Computed values

* α-quartz silica (P3_221, #154), Al_Si–F_O complex, charge 0, C1 symmetry, atom: the defect's Al, with 3 O and 1 F as neighbours: PBEsol at r2SCAN's lattice largest wavenumber from the one-atom partial Hessian (rest of the lattice frozen) 637 cm-1
* wurtzite aluminum nitride (P6_3mc, #186), B_Al, charge 0, C3v symmetry, atom: the defect's B, with 4 N as neighbours: HSE06 at r2SCAN's lattice largest wavenumber from the one-atom partial Hessian (rest of the lattice frozen) 659 cm-1
* c-silicon, Zn_Si–Li_i complex, charge -1, C3v symmetry, atom: the defect's Li, with 1 Zn and 9 Si as neighbours: RPBE at r2SCAN's lattice highest local vibrational mode (LVM) frequency with only this atom allowed to move (64-site supercell, single-k-point sampling) 435 cm-1
* corundum (alumina), N_O–V_O complex, charge +1, C1 symmetry, atom: the defect's N, with 4 Al as neighbours: DFT (r2SCAN) largest wavenumber from the one-atom partial Hessian (rest of the lattice frozen) 849 cm-1, single-atom vibrational frequency along the axis of intermediate stiffness with all other atoms frozen 690 cm-1, ν̃_E (softest axis, all other atoms fixed) 538 cm-1
* monoclinic HfO2 (P21/c), C on O's site next to Ti on Hf's site, charge +2, at a 3-fold site of O, C1 symmetry, atom: the defect's C, with 2 O, 1 Ti and 2 Hf as neighbours: DFT (r2SCAN) largest wavenumber from the one-atom partial Hessian (rest of the lattice frozen) 812 cm-1, single-atom vibrational frequency along the axis of intermediate stiffness with all other atoms frozen 693 cm-1, ν̃_E (softest axis, all other atoms fixed) 505 cm-1
* beta-silicon nitride, Si_i, charge -3, C3h symmetry, atom: the defect's Si, with 3 Si and 3 N as neighbours: PBEsol at r2SCAN's lattice largest wavenumber from the one-atom partial Hessian (rest of the lattice frozen) 429 cm-1
* zinc-blende SiGe (F-43m), P on Si's site next to interstitial H, an ordered alloy, charge 0, C3v symmetry, atom: the defect's H, with 1 P as neighbours: DFT (r2SCAN) (remark: may depend on the cell's size and k-points) largest wavenumber from the one-atom partial Hessian (rest of the lattice frozen) 1756 cm-1, single-atom vibrational frequency along the axis of intermediate stiffness with all other atoms frozen 892 cm-1, ν̃_E (softest axis, all other atoms fixed) 887 cm-1
* 4H-silicon carbide, Be_Si–O_i complex, 4H polytype, charge -2, Cs symmetry, atom: the defect's O, with 1 C, 1 Be and 1 Si as neighbours: DFT (r2SCAN) largest wavenumber from the one-atom partial Hessian (rest of the lattice frozen) 897 cm-1, single-atom vibrational frequency along the axis of intermediate stiffness with all other atoms frozen 555 cm-1, ν̃_E (softest axis, all other atoms fixed) 271 cm-1
* hexagonal gallium nitride, B_Ga, charge 0, C3v symmetry, atom: the defect's B, with 4 N as neighbours: DFT (r2SCAN) largest wavenumber from the one-atom partial Hessian (rest of the lattice frozen) 628 cm-1, single-atom vibrational frequency along the axis of intermediate stiffness with all other atoms frozen 618 cm-1, ν̃_E (softest axis, all other atoms fixed) 610 cm-1
* bixbyite indium oxide (Ia-3, #206), Al_In–H_i complex, charge +1, C1 symmetry, atom: the defect's Al, with 6 O and 1 H as neighbours: DFT (r2SCAN) largest wavenumber from the one-atom partial Hessian (rest of the lattice frozen) 404 cm-1, single-atom vibrational frequency along the axis of intermediate stiffness with all other atoms frozen 376 cm-1, ν̃_E (softest axis, all other atoms fixed) 323 cm-1
* β-Ga2O3 (C2/m), Li on Ga's site next to interstitial H, charge -1, at a 4-fold site of Ga, Cs symmetry, atom: the defect's Li, with 4 O and 1 H as neighbours: DFT (r2SCAN) largest wavenumber from the one-atom partial Hessian (rest of the lattice frozen) 632 cm-1, single-atom vibrational frequency along the axis of intermediate stiffness with all other atoms frozen 525 cm-1, ν̃_E (softest axis, all other atoms fixed) 384 cm-1
* InGaZnO4 (IGZO) (P2/m, #10), Al_Ga–V_Zn complex, Ga and Zn ordered in rows, charge -2, C1 symmetry, atom: the defect's Al, with 5 O as neighbours: DFT (r2SCAN) largest wavenumber from the one-atom partial Hessian (rest of the lattice frozen) 536 cm-1, single-atom vibrational frequency along the axis of intermediate stiffness with all other atoms frozen 487 cm-1, ν̃_E (softest axis, all other atoms fixed) 349 cm-1
* diamond-cubic germanium (Fd-3m, #227), B_Ge–Sn_Ge complex, at the measured lattice, charge -1, C3v symmetry, atom: the defect's B, with 3 Ge and 1 Sn as neighbours: DFT (r2SCAN) largest wavenumber from the one-atom partial Hessian (rest of the lattice frozen) 534 cm-1, single-atom vibrational frequency along the axis of intermediate stiffness with all other atoms frozen 533 cm-1, ν̃_E (softest axis, all other atoms fixed) 525 cm-1
* CuAu-I ordered InGaAs2 (P-4m2), Si on Ga's site next to interstitial H, In and Ga in alternate (001) planes (the real alloy is mostly random), charge 0, Cs symmetry, atom: the defect's Si, with 1 H and 4 As as neighbours: DFT (r2SCAN) largest wavenumber from the one-atom partial Hessian (rest of the lattice frozen) 374 cm-1, single-atom vibrational frequency along the axis of intermediate stiffness with all other atoms frozen 353 cm-1, ν̃_E (softest axis, all other atoms fixed) 346 cm-1
* m-zirconia, Cl_O–Y_Zr complex, charge +4, at a 3-fold site of O, C1 symmetry, atom: the defect's Cl, with 4 O, 3 Zr and 1 Y as neighbours: RPBE at r2SCAN's lattice (remark: the structure may be metastable in r2SCAN; may depend on the cell's size and k-points) largest wavenumber from the one-atom partial Hessian (rest of the lattice frozen) 447 cm-1
* cubic yttrium oxide (Ia-3, #206), Si_Y–V_Y complex, charge -2, C1 symmetry, atom: the defect's Si, with 4 O as neighbours: DFT (r2SCAN) largest wavenumber from the one-atom partial Hessian (rest of the lattice frozen) 644 cm-1, single-atom vibrational frequency along the axis of intermediate stiffness with all other atoms frozen 575 cm-1, ν̃_E (softest axis, all other atoms fixed) 555 cm-1